DFT results

Pd5CuSn6 (space group P-3m1); LDA; mass per unit volume 9.513 g cm⁻³; average nearest-neighbor distance 2.671 Å; a 4.026 Å; cell length c 16.27 Å; mean Pd-site bond distance (CN = 8) 2.706 Å
Ga2Sb2SeTe5 (space group Pm); PBE+D3(BJ); mass per unit volume 6.612 g cm⁻³; average nearest-neighbor distance 2.835 Å; a 7.037 Å; b lattice parameter 4.082 Å; cell length c 9.900 Å; conventional-cell β 103.8 °
BiScSTe2 (space group R3m); PBE+D3(BJ); mass per unit volume 6.546 g cm⁻³; average nearest-neighbor distance 2.845 Å; a 4.044 Å; cell length c 29.08 Å; mean Sc-site bond distance (CN = 6) 2.786 Å
Ba2HfPbO6 (space group P4/mmm); PBEsol; mass per unit volume 8.428 g cm⁻³; average nearest-neighbor distance 2.255 Å; a 4.211 Å; cell length c 8.403 Å; mean Hf-site bond distance (CN = 4) 2.072 Å